Formula  Space group  Method  Bare Drude plasma energy [eV]  Lowest of the three principal unscreened plasma energies [eV]  Lowest plasmon excitation energy [eV]  Total solar absorptance of an opaque surface [%]  VLT (10 nm film) [%]  Width of the energy range where the principal components of Re ε differ in sign [eV]
C1 Hf1 Sn1 Ti1  P-6m2  r2SCAN  4.82  3.31  16.77  47  26  0.00